Calculated properties

- NaPtPS2O2 (Ima2, orthorhombic): DFT-LDA (remark: doubtful: it includes the strain energy of another functional's geometry) ΔH_mix relative to NaPtPS4 (I4/mcm) and NaPtPO4 (I4/mcm) 29.54 meV/atom